DFT results

Q: What does RPBE-D3//r²SCAN+rVV10 give for GaMe3 adsorbed on bare anatase TiO2(101) (molecularly adsorbed at 0.86 per nm²) (remark: not checked against measurements)?
A: The adsorption energy, defined as E(adsorbate/surface) − E(surface) − E(free adsorbate) is -1.00 eV.

Q: What does optB88-vdW//rev-vdW-DF2 give for HI adsorbed on Mo(110) already carrying 8.9 Cl adatoms per square nanometre (1.12 nm² surface supercell) (remark: the same calculation in rev-vdW-DF2 missed its lab check on clean surfaces)?
A: The energy of adsorption (negative = exothermic) is -0.26 eV.

Q: What does r²SCAN+rVV10 give for Hf(MeCp)2Me(OMe) adsorbed on W(110), with half a layer of O in threefold hollows (2×1) (molecularly adsorbed at 0.59 per nm²) (remark: not checked against measurements; at best metastable, as a reacted form is lower in r2SCAN+rVV10)?
A: The adsorption energy, defined as E(adsorbate/surface) − E(surface) − E(free adsorbate) is -1.61 eV.

Task: estimate the HSE06-D3//r²SCAN+rVV10 result for acetylacetone (enol) adsorbed on Si(100)-(2×1), with one F on each dimer atom (molecularly adsorbed at 0.85 per nm²) (remark: not checked against measurements).
Answer: adsorption energy, defined as E(adsorbate/surface) − E(surface) − E(free adsorbate) -0.67 eV